Task: estimate the r2SCAN+U result for francium nickel iron oxide (Fr<sub>2</sub>NiFeO<sub>4</sub>) (P2<sub>1</sub>/m).
Answer: net moment 0.00 μB per atom